* BrCl₂Na₃ [I4/mmm, tetragonal], V_{Cl}⁰ center, 30-atom cell, from the pure elements: rSCAN (remark: doubtful: it includes the strain energy of another functional's geometry) formation energy E_f 4.94 eV